PET-MAD-S 1.6 (machine-learned potential) gives a silver-for-platinum substitution (Ag_Pt) (site 1 of 3) in Pt4Y3 (R-3, No. 148) (1 in 16) an energy of substitution of 1.93 eV.
PET-MAD-S 1.6 (machine-learned potential) predicts that a phosphorus-for-carbon substitution (P_C) in C2TaTi (R-3m, No. 166) (1 in 14) has an energy of substitution of 1.14 eV.
DFT (PBE) predicts that an aluminum-for-tin substitution (Al_Sn) in NbS2Sn (P63/mmc, No. 194) (1 in 8) has an energy of substitution of 0.38 eV.
SevenNet-l3i5+D3(BJ) (machine-learned potential) gives an iodine-for-selenium substitution (I_Se) (site 3 of 4) in Hf3Se8Zr (P-3m1, No. 164) (1 in 24) an energy of substitution of -0.04 eV.
DFT (PBEsol) predicts that Zn substituting for In (site 1 of 3) in Au2In3Sb (R3m) (1 in 12) has an energy of substitution of 0.23 eV.
DFT (r2SCAN) predicts that a mercury-for-silver substitution (Hg_Ag) in AgMg2Pd (Cmmm, No. 65) (under +1.2% of biaxial strain in the (110) plane, 1 in 8) has an energy of substitution of -0.16 eV.
MACE-MPA-0 (machine-learned potential) predicts that an indium-for-aluminum substitution (In_Al) (next to 6 Al and 6 Cu) in eta2-AlCu (1 in 15) has an energy of substitution of 0.96 eV.
revPBE+D3(BJ) gives a lead-for-aluminum substitution (Pb_Al) in AlAs3In2 (Cm, No. 8) (1 in 5) (remark: doubtful: it includes the strain energy of another functional's geometry) an energy of substitution of 1.57 eV.
DFT (r2SCAN) gives a zirconium-for-yttrium substitution (Zr_Y) in SbY (F-43m, No. 216) (1 in 16) an energy of substitution of 1.87 eV.
DFT (PBE) predicts that a germanium-for-tin substitution (Ge_Sn) in Mg2N4SiSn (I-4, No. 82) (1 in 4) (remark: doubtful: it includes the strain energy of another functional's geometry) has an energy of substitution of -0.80 eV.
DFT (PBEsol) gives a germanium-for-aluminum substitution (Ge_Al) in Al2Si2Sr (P-3m1, No. 164) (1 in 12) an energy of substitution of 0.52 eV.
SevenNet-l3i5 (machine-learned potential) gives a tellurium-for-chlorine substitution (Te_Cl) (site 2 of 2) in As2Br3Ca6Cl3 (P-4m2, No. 115) (1 in 6) an energy of substitution of 2.39 eV.
DFT (PBEsol) gives Sb substituting for Mg in Mg2Si (Fm-3m) (1 in 32) (remark: doubtful) an energy of substitution of 1.38 eV.
DFT (PBE) predicts that a molybdenum-for-tungsten substitution (Mo_W) in a sheet of Te2W (1 in 12) (remark: doubtful: it includes the strain energy of another functional's geometry) has an energy of substitution of -0.72 eV.
optB88-vdW predicts that a sulfur-for-carbon substitution (S_C) in CHf2N2Ti (P3m1, No. 156) (1 in 4) (remark: doubtful: it includes the strain energy of another functional's geometry) has an energy of substitution of 0.36 eV.
DFT-LDA predicts that an antimony-for-selenium substitution (Sb_Se) in MoSeTe (P63mc, No. 186) (under +1% of biaxial strain in the (0001) plane, 1 in 8) has an energy of substitution of 1.71 eV.
DFT (PBEsol) predicts that a tin-for-antimony substitution (Sn_Sb) in CoHf4Ir3Sb4 (P-43m, No. 215) (1 in 8) has an energy of substitution of 0.67 eV.
DFT (PBE) gives a zinc-for-copper substitution (Zn_Cu) in stannite CdCu2SnTe4 (1 in 8) an energy of substitution of -0.53 eV.
SevenNet-0 (machine-learned potential) gives a zinc-for-aluminum substitution (Zn_Al) in Al2CuRh (P4/mmm, No. 123) (1 in 16) (remark: doubtful: it relaxed to a cell whose proportions differ from the given one's by over 8%) an energy of substitution of 0.55 eV.
rev-vdW-DF2 predicts that a germanium-for-aluminum substitution (Ge_Al) in Al2O4Zn spinel (Fd-3m, No. 227) (1 in 8) (remark: doubtful: it includes the strain energy of another functional's geometry) has an energy of substitution of 5.98 eV.
DFT (PBE) gives a cobalt-for-iron substitution (Co_Fe) (site 2 of 2) in Fe2O12S3 (R-3, No. 148) (1 in 4) (remark: doubtful: it includes the strain energy of another functional's geometry) an energy of substitution of 1.59 eV.
DFT (r2SCAN) gives a bismuth-for-sulfur substitution (Bi_S) in shandite Rh3S2Sn2 (1 in 8) an energy of substitution of 1.93 eV.
optB88-vdW gives a tantalum-for-tungsten substitution (Ta_W) (site 4 of 4) in S5Se3W4 (P3m1, No. 156) (1 in 12) (remark: doubtful: it includes the strain energy of another functional's geometry) an energy of substitution of -0.68 eV.
PBEsol+D3(BJ) predicts that a mercury-for-boron substitution (Hg_B) in zinc blende BP (F-43m, No. 216) (1 in 27) (remark: doubtful: it includes the strain energy of another functional's geometry) has an energy of substitution of 5.51 eV.